Simulation summary

Compound & System & Method & Lowest Hirshfeld spin population on one dimethylamido ligand & Highest Hirshfeld spin population on one dimethylamido ligand \\
\hline
gaseous Hf(NHMe)(NMe2)3⁺ & doublet, cation of: tris(dimethylamido)(methylamido)hafnium & ωB97X-D3(BJ) & 0.01 & 0.92 \\